Simulation summary

According to transition-state theory on r²SCAN+rVV10, the reaction Si2H6(g) → Si2H5* + H* (dissociative adsorption) at two neighbouring top atoms (bare Si and bare Si) on H/Si(111) surface, H-covered everywhere but the reaction site (lateral cell area of 1.15 nm²) (remark: this method missed its lab check on barriers; the saddle may be that of another motion) has a log10 of the rate in s⁻¹ per unoccupied site for gas-phase reactant at 1 Torr crossing the barrier at 400 °C of 3.0, a log10 of the rate in s⁻¹ per unoccupied site for gas-phase reactant at 1 Torr crossing the barrier at 600 °C of 2.8, a log10 of the rate in s⁻¹ per unoccupied site for gas-phase reactant at 1 Torr crossing the barrier at 800 °C of 2.7, a log10 of the rate in s⁻¹ per unoccupied site for gas-phase reactant at 1 Torr crossing the barrier at 1000 °C of 2.6, a lg(k/s⁻¹), adsorbed state → TS, at 400 °C of 11.5 and a lg(k/s⁻¹), adsorbed state → TS, at 600 °C of 11.6.

At the transition-state theory on rev-vdW-DF2//r²SCAN+rVV10 level, the etch step (*O)3Si(OH) + HCl(g) → (*O)3SiCl + H2O(g) (HCl replacing OH) on α-quartz SiO2(10-10) with 7.6 vicinal silanols per nm² (1.31 nm² slab model) (remark: r2SCAN+rVV10 missed its lab check on barriers) shows a log10 of the forward rate per vacant site (s⁻¹) from the gas at a reactant partial pressure of 1 Torr and 25 °C of -16.5, a log10 of the forward rate per vacant site (s⁻¹) from the gas at a reactant partial pressure of 1 Torr and 250 °C of -8.6, a log10 of the forward rate per vacant site (s⁻¹) from the gas at a reactant partial pressure of 1 Torr and 600 °C of -4.3, a log₁₀[k(25 °C)/s⁻¹] for reaction from the adsorbed complex of -12.2, a log₁₀[k(250 °C)/s⁻¹] for reaction from the adsorbed complex of -1.9 and a log₁₀[k(600 °C)/s⁻¹] for reaction from the adsorbed complex of 3.6.